We ran DFT-r2SCAN on V2MoPd (P4/nmm) (cell parameters taken from V2MoAu) and found that its density of states within about 0.2 eV of the Fermi energy is 0.733 states/eV per atom. When IrAl7 (Cmmm) is calculated with DFT-PBEsol, the density of states within about 0.2 eV of the Fermi energy is 0.326 states/eV per atom. We ran DFT-r2SCAN on LiMg2NS (P4/mmm) and found that its onset of the high-absorption region (α ≥ 10/μm) is 3.784 eV, its 589 nm reflectivity is 17.70 %, its index of refraction at 589 nm is 2.453, its optical extinction coefficient at a wavelength of 589 nm is 0.000, its index of refraction at 193 nm is 2.599 and its optical extinction coefficient at a wavelength of 193 nm is 1.859. We ran DFT-r2SCAN on Mg2Hg4Se3S3 (P1) and found that its conduction-band effective mass is 0.11 mₑ. We ran PBEsol+DMFT on half-Heusler ScRhTe and found that its largest lasting magnetic moment of any d shell in the paramagnetic regime is 0.000 μ_B and its max. d-shell μ_inst is 1.103 μ_B. We ran DFT-r2SCAN on GaAl5Sb5As (Cm) and found that its theoretical minimum direct band gap is 1.220 eV. When Rb2O (P63/mmc) is calculated with SevenNet-l3i5 (machine-learned potential), the formation energy per atom is -0.93 eV per atom. Experiment gives Rb2O (Fm-3m) a formation enthalpy of -78.9 kcal/mol, or -1.14 eV/atom (marked doubtful in source). When SrPtGa3 (I4mm) (at 5 GPa) is calculated with BEEF-vdW, the V/N is 20.0 Å^3/atom. We ran DFT-r2SCAN on NbCo4Al (F-43m) (+1.5% uniaxial strain parallel to [001]) and found that its density is 8.251 g/cm³, its avg. NN distance rNN is 2.431 angstrom, its shortest Co nearest-neighbour distance is 2.287 angstrom, its longest Co–neighbour distance in the first coordination sphere is 2.359 angstrom and its mean lateral strain ε_lat is -0.509 %. We ran DFT-PBEsol on Y2LaCu (P4mm) (remark: without LO-TO splitting) and found that its highest phonon wavenumber at q = 0 (without LO–TO splitting) is 134 cm-1. We ran DFT-HSE06 on SnTaNbO6 (Cm) (+1% (001) biaxial strain, out-of-plane dimension fixed) (remark: doubtful: a control may not isolate what it is meant to, or may not be quite as described) and found that its shortest Sn nearest-neighbour distance is 2.158 angstrom. When ordered Sr0.5Ca0.5Te (R3m) is calculated with DFT-r2SCAN, the theoretical bandgap is 2.14 eV.